First-principles data

We ran LDA on Na substituting for La in LaNiO3 in R-3c (1 in 8) (remark: doubtful) and found that its DOS within ~0.4 eV of E_F is 0.543 states/eV per atom, its net spin magnetisation per cell is 0.000 μ_B and its max. atomic spin moment m_s is 0.000 μ_B.
We ran PBEsol on CrAu6In in P4/mmm, tetragonal (remark: not the ground state) and found that its DOS within ~0.4 eV of E_F is 0.426 states/eV per atom, its spin polarisation of the electronic states near the Fermi level is 5.27 % and its max. atomic spin moment m_s is 3.716 μ_B.
We ran HSEsol on La5Pd5Zn2 in C2/m, monoclinic and found that its DOS within ~0.4 eV of E_F is 0.517 states/eV per atom.
When Sb substituting for Si (site 2 of 3) in Fe11Si5 in Pm-3m (10% Sb) is calculated with PBEsol, the DOS within ~0.4 eV of E_F is 0.807 states/eV per atom, the spin polarisation of the electronic states near the Fermi level is 30.90 %, the net spin magnetisation per cell is 25.67 μ_B and the max. atomic spin moment m_s is 2.619 μ_B.
When a Fe_Nb center in Ta2NbO6 in P4_2/mnm, tetragonal (1 in 4) is calculated with HSE06 (remark: doubtful: the cells may be in different spin or electronic states, so their differences needn't come from the stated change), the DOS within ~0.4 eV of E_F is 0.043 states/eV per atom.
We ran PBEsol on a neutral V_Al center in LaInAl in P-6m2, hexagonal (36-atom cell) and found that its DOS within ~0.4 eV of E_F is 0.601 states/eV per atom.
We ran LDA on Sb substituting for Si in Nb3Si2 in P4/mbm (1 in 12) and found that its DOS within ~0.4 eV of E_F is 0.624 states/eV per atom.
We ran PBEsol on a neutral As_Se center in Sc2AsSe in P4/mmm, tetragonal (32-atom cell) and found that its DOS within ~0.4 eV of E_F is 0.353 states/eV per atom.
We ran SG4 on CoCuIn3 in P3m1, trigonal and found that its DOS within ~0.4 eV of E_F is 0.441 states/eV per atom.
We ran r2SCAN on In substituting for Pd (13-fold site) in Pd6CuSn2 in P42/mnm (1 in 24) and found that its DOS within ~0.4 eV of E_F is 0.391 states/eV per atom.
When a neutral Ti_i center in HfTiN in P3m1, trigonal (27-atom cell) is calculated with HISS, the DOS within ~0.4 eV of E_F is 0.283 states/eV per atom.
We ran vdW-DF-C09 on Hf3Sc3Rh4In6 in Amm2, orthorhombic and found that its DOS within ~0.4 eV of E_F is 0.564 states/eV per atom.